DFT results

r2SCAN run on U2Np3TaN6 (C2/m) finished: magnitude of ms(U) with SOC = 0.25 μ_B, magnitude of ms(Np) with SOC = 2.67 μ_B, spin contribution to the total magnetic moment with SOC = 10.13 μB per formula unit
r2SCAN run on KAg2PtF8 (P-1) finished: magnitude of ms(Ag) with SOC = 0.28 μ_B
r2SCAN run on Th3NpN6 (R-3) finished: magnitude of ms(Np) with SOC = 1.06 μ_B
r²SCAN+U+rVV10 run on Cs2CuHgCl6 (I4/mmm) finished: magnitude of ms(Cu) with SOC = 0.54 μ_B
r²SCAN+rVV10 run on Rb3TlNp2Te6 (C2/m) finished: magnitude of ms(Np) with SOC = 3.11 μ_B, magnitude of ms(Te) with SOC = 0.09 μ_B, spin contribution to the total magnetic moment with SOC = 5.81 μB per formula unit
r2SCAN run on TaV2Pt (P42/mmc) finished: magnitude of ms(V) with SOC = 1.08 μ_B
r²SCAN+U run on Pu2O2Cl5 (Cmmm) finished: magnitude of ms(Pu) with SOC = 3.00 μ_B, magnitude of ms(O) with SOC = 0.19 μ_B, spin contribution to the total magnetic moment with SOC = 6.74 μB per formula unit
r²SCAN+U run on Na4MnSbO6 (P1) finished: magnitude of ms(Mn) with SOC = 3.42 μ_B, spin contribution to the total magnetic moment with SOC = 4.00 μB per formula unit
r2SCAN run on PdPtSbO6 (C2/c) finished: magnitude of ms(Pd) with SOC = 0.58 μ_B
r2SCAN run on Ti2Ta5 (I4/mmm) finished: magnitude of ms(Ti) with SOC = 0.84 μ_B
r2SCAN run on GdAgTl (P-6m2) finished: magnitude of ms(Gd) with SOC = 7.26 μ_B, spin contribution to the total magnetic moment with SOC = 7.48 μB per formula unit
r²SCAN+U+rVV10 run on NaTiSnCl6 (C2/c) finished: magnitude of ms(Ti) with SOC = 0.83 μ_B
r2SCAN run on TiVWCr (F-43m) finished: magnitude of ms(V) with SOC = 1.11 μ_B, magnitude of ms(W) with SOC = 0.22 μ_B, magnitude of ms(Cr) with SOC = 0.97 μ_B
r2SCAN run on FePt2Cu (I4/mmm) finished: magnitude of ms(Fe) with SOC = 3.43 μ_B, magnitude of ms(Pt) with SOC = 0.33 μ_B, spin contribution to the total magnetic moment with SOC = 4.01 μB per formula unit
r2SCAN run on Pd5Pt6Au (Immm) finished: magnitude of ms(Pd) with SOC = 0.00 μ_B, magnitude of ms(Pt) with SOC = 0.00 μ_B, spin contribution to the total magnetic moment with SOC = 0.00 μB per formula unit
r2SCAN run on Co2Pt (Immm) finished: magnitude of ms(Co) with SOC = 2.08 μ_B, magnitude of ms(Pt) with SOC = 0.41 μ_B, spin contribution to the total magnetic moment with SOC = 4.31 μB per formula unit
r²SCAN+rVV10 run on K4Ce3HfSe8 (R-3m) finished: magnitude of ms(Ce) with SOC = 1.06 μ_B, magnitude of ms(Hf) with SOC = 0.19 μ_B, spin contribution to the total magnetic moment with SOC = 3.84 μB per formula unit
r2SCAN run on KEu2TaO6 (C2/m) finished: magnitude of ms(Eu) with SOC = 5.94 μ_B, spin contribution to the total magnetic moment with SOC = 11.95 μB per formula unit
r2SCAN run on Zr3VPt12 (P4/mmm) finished: magnitude of ms(V) with SOC = 1.77 μ_B
r²SCAN+rVV10 run on K3Np2VSe6 (C2/m) finished: magnitude of ms(V) with SOC = 2.48 μ_B, spin contribution to the total magnetic moment with SOC = 2.02 μB per formula unit
r2SCAN run on Li4PbCu3F12 (Im-3) finished: magnitude of ms(Cu) with SOC = 0.76 μ_B, spin contribution to the total magnetic moment with SOC = 3.00 μB per formula unit
r²SCAN+rVV10 run on NaLa2USe6 (R3) finished: magnitude of ms(U) with SOC = 1.20 μ_B
r2SCAN run on MnPtCuZn (F-43m) finished: magnitude of ms(Mn) with SOC = 3.94 μ_B
r2SCAN run on AgRuTeO6 (P-31c) finished: magnitude of ms(Ru) with SOC = 1.42 μ_B